Simulation summary

## amorphous InGaZnO4 of low density (4.75 g/cm³), In atom (neighbours O at 2.05, 2.10, 2.26 and 2.40 Å; H at 1.76 Å; nearest metal Zn at 3.13 Å; 1.76 Å from the defect) at interstitial H (charge -1; as H on metal; nearest metals In at 1.8 Å, Ga at 2.7 Å, Zn at 2.8 Å, Ga at 3.1 Å and In at 3.3 Å)
r2SCAN ΔSCF results
remark: not checked against measurements; a learned potential made the glass; usually not the lowest form at this charge; without the cell's charged background, about 0.2 eV higher per unit of positive charge
E_B(In 3d) − ⟨E_B(In 3d, defect-free film)⟩: 0.15 eV

## diamond cubic elemental silicon in Fd-3m, No. 227, defect pair of a substitutional In dopant and an interstitial F atom, charge 0, atom: In with 1 F at 2.16 Å and 3 Si at 2.48 to 2.50 Å, part of the defect
r2SCAN ΔSCF results
remark: such values missed their lab check, which had only other elements; one k-point can split like atoms by about 0.3 eV
In 3d core-level binding energy shift relative to substitutional In on the Si site in charge state -1: 0.94 eV
initial-state component of the In 3d XPS chemical shift, referenced to indium substituting for silicon in the -1 charge state: 0.73 eV
final-state component of the In 3d CLS (vs. In_Si with q = -1): 0.21 eV

## In-Ga-Zn oxide (amorphous, 2:1:3 metal atomic ratio), metal atom (of those within 4 Å) whose 1s level changes most at an O vacancy (charge +2)
HSE06 ΔSCF on r2SCAN geometries results
remark: not checked against measurements; a learned potential made the glass; without the cell's charged background, about 0.2 eV higher per unit of positive charge
mean In 3d core-level binding-energy shift over 4 In sites (relative to the In mean in the defect-free film): 0.13 eV
lowest In 3d chemical shift from the mean indium binding energy in the defect-free film (4 sites where the atom is indium): -0.06 eV
In 3d core-level shift (CLS) from the mean In 3d BE of the defect-free film, maximum across the 4 sites that are In: 0.55 eV

## amorphous oxide of In and Zn in the atomic ratio 2:1, In atom (with a share of the trapped electrons; neighbours O at 2.14, 2.23, 2.23, 2.26 and 2.48 Å; nearest metal Zn at 3.07 Å; 3.73 Å from the defect) at interstitial H (charge -1; as a hydroxyl; nearest metals Zn at 2.6 Å, In at 2.7 Å, In at 2.8 Å, Zn at 2.9 Å and In at 3.1 Å)
LAK ΔSCF on r2SCAN geometries results
remark: not checked against measurements; a learned potential made the glass; it may ionize in a larger cell; metals trap two of the electrons, and in HSE06 such forms are almost never as stable as charge +1; without the cell's charged background, about 0.2 eV higher per unit of positive charge
E_B(In 3d) − ⟨E_B(In 3d, defect-free film)⟩: -0.30 eV

## amorphous In2O3, In atom (neighbours O at 2.09, 2.15, 2.21, 2.30 and 2.49 Å; H at 1.75 Å; nearest metal In at 3.12 Å; 1.75 Å from the defect) at interstitial H (charge -1; as H on metal; nearest metals In at 1.8 Å, In at 2.3 Å, In at 2.5 Å, In at 2.5 Å and In at 3.2 Å)
r2SCAN ΔSCF results
remark: not checked against measurements; a learned potential made the glass; usually not the lowest form at this charge; without the cell's charged background, about 0.2 eV higher per unit of positive charge
E_B(In 3d) − ⟨E_B(In 3d, defect-free film)⟩: -0.24 eV

## amorphous In-Ga-Zn oxide (In:Ga:Zn = 4:1:1), In atom (neighbours O at 2.08, 2.11, 2.17, 2.21 and 2.25 Å; nearest metal Zn at 3.15 Å; 2.44 Å from the defect) at an O vacancy (charge +2; the missing O was bonded to 3 In and 1 Zn; nearest metals Zn at 2.1 Å, In at 2.4 Å, In at 2.7 Å, In at 2.8 Å and Ga at 3.2 Å)
LAK ΔSCF on r2SCAN geometries results
remark: not checked against measurements; a learned potential made the glass; includes a lasting rearrangement of the glass; without the cell's charged background, about 0.2 eV higher per unit of positive charge
E_B(In 3d) − ⟨E_B(In 3d, defect-free film)⟩: 0.62 eV

## amorphous oxide of In and Zn in the atomic ratio 5:1, In atom (neighbours O at 2.02, 2.08, 2.13, 2.14 and 2.28 Å; nearest metal Zn at 3.03 Å; 2.6 Å from the defect) at an O vacancy (charge +2; the missing O was bonded to 4 In; nearest metals In at 2.3 Å, In at 2.5 Å, In at 2.6 Å, In at 2.7 Å and Zn at 3.2 Å)
r2SCAN ΔSCF results
remark: not checked against measurements; a learned potential made the glass; without the cell's charged background, about 0.2 eV higher per unit of positive charge
E_B(In 3d) − ⟨E_B(In 3d, defect-free film)⟩: -0.08 eV

## amorphous In-Ga-Zn oxide (In:Ga:Zn = 2:1:1), In atom (neighbours O at 2.06, 2.11, 2.12 and 2.24 Å; H at 1.81 Å; nearest metal Ga at 3.04 Å; 1.81 Å from the defect) at an O vacancy holding two H (charge +2; as one H on metal and a hydroxyl; the missing O was bonded to 3 In; nearest metals In at 1.9 Å, In at 2.1 Å, In at 2.3 Å, In at 3.1 Å and Ga at 3.3 Å)
r2SCAN ΔSCF results
remark: not checked against measurements; a learned potential made the glass; without the cell's charged background, about 0.2 eV higher per unit of positive charge
E_B(In 3d) − ⟨E_B(In 3d, defect-free film)⟩: 0.33 eV